β-LiAsSe₂
functional: r²SCAN
net Bader charge of selenium: -0.72 e